Calculations on Zr2Nb9 in C2/m with PBEsol+DMFT yield a largest screened d-shell local moment in the paramagnetic phase of 0.156 Bohr magnetons, a max. instantaneous d moment of 1.755 Bohr magnetons and a quasiparticle mass renormalisation of 1.103.
Calculations on the (100) surface plane of Cu2NiO3 in Pmmn (3.9-Å-thick slab) with PBEsol+DMFT (remark: not the ground state) yield a largest screened d-shell local moment in the paramagnetic phase of 1.859 Bohr magnetons and a max. instantaneous d moment of 1.895 Bohr magnetons.
Calculations on the (100) surface plane of CaIrFeGe2 in I-4m2 (6.1-Å-thick slab) with PBEsol+DMFT yield a largest screened d-shell local moment in the paramagnetic phase of 2.006 Bohr magnetons and a max. instantaneous d moment of 2.352 Bohr magnetons.
Calculations on MgTi4InN2 in P-6m2 with PBEsol+DMFT yield a largest screened d-shell local moment in the paramagnetic phase of 0.135 Bohr magnetons, a max. instantaneous d moment of 1.587 Bohr magnetons and a quasiparticle mass renormalisation of 1.214.
With PBEsol+DMFT, we obtain for a substitutional carbon impurity at the nitrogen site (C_N) in Ti3AuN in Cmcm (1 in every 6 substituted) a largest screened d-shell local moment in the paramagnetic phase of 0.128 Bohr magnetons and a max. instantaneous d moment of 1.604 Bohr magnetons.
With PBEsol+DMFT, we obtain for a neutral vacancy on the chromium sublattice (V_Cr) in Cs2NaCrF6 in Fm-3m (supercell size: 40 atoms) a largest screened d-shell local moment in the paramagnetic phase of 2.889 Bohr magnetons and a max. instantaneous d moment of 3.029 Bohr magnetons.
Calculations on Ba2MnO4 in I4/mmm with PBEsol+DMFT (remark: not the ground state) yield a largest screened d-shell local moment in the paramagnetic phase of 2.974 Bohr magnetons and a max. instantaneous d moment of 3.179 Bohr magnetons.
With PBEsol+DMFT, we obtain for paramelaconite (Cu4O3) a largest screened d-shell local moment in the paramagnetic phase of 0.840 Bohr magnetons and a max. instantaneous d moment of 0.944 Bohr magnetons.
With PBEsol+DMFT, we obtain for Hf6NiGa2 in P-62m a largest screened d-shell local moment in the paramagnetic phase of 0.030 Bohr magnetons and a max. instantaneous d moment of 1.068 Bohr magnetons.
With PBEsol+DMFT, we obtain for PtCo4Ni3 in Pmm2 a largest screened d-shell local moment in the paramagnetic phase of 1.251 Bohr magnetons, a max. instantaneous d moment of 1.750 Bohr magnetons and a quasiparticle mass renormalisation of 2.728.
With PBEsol+DMFT, we obtain for a substitutional manganese impurity at the copper site (Mn_Cu) in Cu3Sn in P6_3/mmc (16.7% Mn doping) a largest screened d-shell local moment in the paramagnetic phase of 3.338 Bohr magnetons and a max. instantaneous d moment of 3.505 Bohr magnetons.
Calculations on ScRh2Si in I4/mmm with PBEsol+DMFT yield a largest screened d-shell local moment in the paramagnetic phase of 0.036 Bohr magnetons, a max. instantaneous d moment of 1.183 Bohr magnetons and a quasiparticle mass renormalisation of 1.063.
Calculations on Cu2MnGaSe4 in I-42m with PBEsol+DMFT yield a largest screened d-shell local moment in the paramagnetic phase of 4.231 Bohr magnetons and a max. instantaneous d moment of 4.308 Bohr magnetons.
With PBEsol+DMFT, we obtain for CaPdAs in Amm2 a largest screened d-shell local moment in the paramagnetic phase of 0.023 Bohr magnetons, a max. instantaneous d moment of 0.652 Bohr magnetons and a quasiparticle mass renormalisation of 1.014.
Calculations on quaternary Heusler TiFeCoSn with PBEsol+DMFT yield a largest screened d-shell local moment in the paramagnetic phase of 0.774 Bohr magnetons and a max. instantaneous d moment of 1.797 Bohr magnetons.
With PBEsol+DMFT, we obtain for the (110) surface plane of Zr2CrZn in P4/mmm (9.2-Å-thick slab) a largest screened d-shell local moment in the paramagnetic phase of 3.119 Bohr magnetons and a max. instantaneous d moment of 3.475 Bohr magnetons.
Calculations on Nb3Fe7CoAl in P3m1 with PBEsol+DMFT (remark: not the ground state) yield a largest screened d-shell local moment in the paramagnetic phase of 0.983 Bohr magnetons and a max. instantaneous d moment of 2.042 Bohr magnetons.
Calculations on a neutral P vacancy in MnNi5P in P4/mmm (28-atom cell) with PBEsol+DMFT yield a largest screened d-shell local moment in the paramagnetic phase of 3.585 Bohr magnetons and a max. instantaneous d moment of 3.740 Bohr magnetons.
Calculations on a neutral Fe-on-P antisite in Fe5GaP in P4/mmm (28-atom cell) with PBEsol+DMFT yield a largest screened d-shell local moment in the paramagnetic phase of 1.910 Bohr magnetons and a max. instantaneous d moment of 2.363 Bohr magnetons.
With PBEsol+DMFT, we obtain for Co2Fe in I4/mcm a largest screened d-shell local moment in the paramagnetic phase of 1.124 Bohr magnetons, a max. instantaneous d moment of 2.045 Bohr magnetons and a quasiparticle mass renormalisation of 2.495.
With PBEsol+DMFT, we obtain for an ultrathin sheet of Ti2ZrMoTe8 a largest screened d-shell local moment in the paramagnetic phase of 1.501 Bohr magnetons and a max. instantaneous d moment of 2.284 Bohr magnetons.
Calculations on a substitutional vanadium impurity at the manganese site in Mn2FeGaN in P4/mmm (1 in every 12 substituted) with PBEsol+DMFT yield a largest screened d-shell local moment in the paramagnetic phase of 1.419 Bohr magnetons and a max. instantaneous d moment of 2.375 Bohr magnetons.
Calculations on the (10-10) surface plane of BaRuV2O8 in P-3m1 (4.8-Å-thick slab) with PBEsol+DMFT yield a largest screened d-shell local moment in the paramagnetic phase of 0.941 Bohr magnetons and a max. instantaneous d moment of 1.643 Bohr magnetons.
With PBEsol+DMFT, we obtain for Ti substituting for V in V2MoCo in Fm-3m (1 in 16) a largest screened d-shell local moment in the paramagnetic phase of 0.466 Bohr magnetons and a max. instantaneous d moment of 1.853 Bohr magnetons.
With PBEsol+DMFT, we obtain for a substitutional nickel impurity at the copper site (Ni_Cu) in CuBC4N4 in P-43m (1 in every 4 substituted) a largest screened d-shell local moment in the paramagnetic phase of 0.921 Bohr magnetons and a max. instantaneous d moment of 1.071 Bohr magnetons.
With PBEsol+DMFT, we obtain for SrCo2Sb2 in I4/mmm a largest screened d-shell local moment in the paramagnetic phase of 0.514 Bohr magnetons, a max. instantaneous d moment of 1.434 Bohr magnetons and a quasiparticle mass renormalisation of 1.881.
With PBEsol+DMFT, we obtain for MnPd3 in P6_3/mmc a largest screened d-shell local moment in the paramagnetic phase of 4.114 Bohr magnetons and a max. instantaneous d moment of 4.193 Bohr magnetons.
With PBEsol+DMFT, we obtain for a substitutional oxygen impurity at the nitrogen site (O_N) in Sr2RhPtN in P4/mmm (25% O doping) a largest screened d-shell local moment in the paramagnetic phase of 0.143 Bohr magnetons and a max. instantaneous d moment of 1.210 Bohr magnetons.
With PBEsol+DMFT, we obtain for an ultrathin sheet of YFeF6 in C2/m (2L) a largest screened d-shell local moment in the paramagnetic phase of 4.802 Bohr magnetons and a max. instantaneous d moment of 4.820 Bohr magnetons.
With PBEsol+DMFT, we obtain for the (10-10) surface plane of kotulskite (PdTe) in P6_3/mmc (3.6-Å-thick slab) a largest screened d-shell local moment in the paramagnetic phase of 0.025 Bohr magnetons, a max. instantaneous d moment of 0.697 Bohr magnetons and a quasiparticle mass renormalisation of 1.026.
With PBEsol+DMFT, we obtain for a substitutional silver impurity at the rhodium site (Ag_Rh) in Rh3Pt in Pm-3m (1 in every 24 substituted) a largest screened d-shell local moment in the paramagnetic phase of 0.229 Bohr magnetons and a max. instantaneous d moment of 1.320 Bohr magnetons.
Calculations on A15 V3Ni with PBEsol+DMFT yield a largest screened d-shell local moment in the paramagnetic phase of 0.303 Bohr magnetons, a max. instantaneous d moment of 1.905 Bohr magnetons and a quasiparticle mass renormalisation of 1.377.